## diamond-cubic Ge [Fd-3m], N on Ge's site, at the measured lattice, charge -1
r²SCAN results
average Bader charge of 3 Ge atoms 4.7 Å from the defect center: -0.02 e